First-principles data

Ta5Mo3 [P4/mmm], (110) surface, 4.5 Å film by MACE-MPA-0 (machine-learned potential) -> surface energy σ 2.5 J m⁻²
monoclinic ordered PbSnSe0.5Te1.5 [No. 12], (100) slab, 21.8 Å film by PET-MAD-S 1.6 (machine-learned potential) -> surface energy σ 0.4 J m⁻²
hexagonal Zn6Mg6Ca [No. 191], (10-11) slab, 12.6 Å film by r2SCAN meta-GGA -> surface energy σ 0.9 J m⁻²
orthorhombic ReLi5N4 [No. 59], (010) slab, 13.4 Å film by DFT-LDA (remark: doubtful: it includes the strain energy of another functional's geometry) -> surface energy σ 1.1 J m⁻²
monoclinic GaCa2GeAs [No. 11], (010) slab, 8.3 Å film by TM (remark: doubtful: it includes the strain energy of another functional's geometry) -> surface energy σ 0.9 J m⁻²
hexagonal Ni6VGe6 [No. 191], (10-11) slab, 3.8 Å film by PET-OMat-S (machine-learned potential) -> surface energy σ 1.1 J m⁻²
hexagonal YFrO2 [No. 194], (11-20) slab, 8.9 Å film by r2SCAN meta-GGA -> surface energy σ 0.6 J m⁻²
trigonal palladium metaarsenate [No. 162], (11-20) slab, 7.4 Å film by GGA-PBEsol (remark: doubtful: the cells may differ in a second way, such as a distortion that only some of them made, so their differences needn't come from the stated change) -> surface energy σ 1.0 J m⁻²
monoclinic ZnCa2NAs [No. 11], (010) slab, 3.8 Å film by r2SCAN meta-GGA -> surface energy σ 0.9 J m⁻²
orthorhombic BiIn2Sr [No. 59], (100) slab, 9.7 Å film by MS0 (remark: doubtful: it includes the strain energy of another functional's geometry) -> surface energy σ 0.4 J m⁻²
monoclinic ordered ZnS0.25Se0.75 [No. 8], (010) slab, 3.9 Å film by SevenNet-0 (machine-learned potential) -> surface energy σ 0.3 J m⁻²
Mg4YPt5 [P4/mmm], (101) surface, 9.8 Å film by mBEEF (remark: doubtful: it includes the strain energy of another functional's geometry) -> surface energy σ 1.6 J m⁻²
rhombohedral calcium titanate [No. 148], (10-11) slab, 8.7 Å film by HSE06 hybrid DFT -> surface energy σ 1.0 J m⁻²
V3CrMn [Cmcm], (001) surface, 6.1 Å film by DFT-LDA (remark: doubtful: it includes the strain energy of another functional's geometry) -> surface energy σ 3.6 J m⁻²
orthorhombic AgAuCa4N2 [No. 38], (010) slab, 8.8 Å film by MS-PBEl (remark: doubtful: it includes the strain energy of another functional's geometry) -> surface energy σ 1.1 J m⁻²
Nb [P63/mmc], (10-10) surface, 4.7 Å film by r2SCAN+rVV10 -> surface energy σ 2.4 J m⁻²; vs lab value: Nb (Im-3m): mean surface energy 2.1 J/m² (high temperature, near melting point)
monoclinic TlHClBr [No. 8], (010) slab, 15.0 Å film by DFT-LDA (remark: doubtful: it includes the strain energy of another functional's geometry) -> surface energy σ 0.1 J m⁻²
rock-salt InSe [Fm-3m], (001) surface, 11.6 Å film by DFT-LDA (remark: doubtful: it includes the strain energy of another functional's geometry) -> surface energy σ 0.4 J m⁻²
monoclinic Nb2LaO6 [No. 12], (110) slab, 7.3 Å film by GGA-PBEsol -> surface energy σ 0.7 J m⁻²
tetragonal Ga2NiRuCa [No. 119], (100) slab, 6.2 Å film by vdW-DF2 (remark: doubtful: it includes the strain energy of another functional's geometry) -> surface energy σ 1.2 J m⁻²
Mg2La3In4 [C2/m], (110) surface, 9.0 Å film by r2SCAN+SOC (remark: doubtful: it includes the strain energy of another functional's geometry) -> surface energy σ 0.8 J m⁻²
monoclinic CrAgSrTe3 [No. 11], (010) slab, 8.4 Å film by r2SCAN+rVV10 -> surface energy σ 0.7 J m⁻²
tetragonal PtPdCaGe2 [No. 129], (100) slab, 8.6 Å film by GGA-PBEsol -> surface energy σ 1.1 J m⁻²
orthorhombic ordered Cd0.5Zn0.5S0.5Se0.5 [No. 31], (100) slab, 6.1 Å film by r2SCAN+D4 -> surface energy σ 0.5 J m⁻²